Calculated properties

## Ag₂P₂Te₃S₃ (space group No. 8)
HSE06@PBE results
calculated band gap: 1.47 eV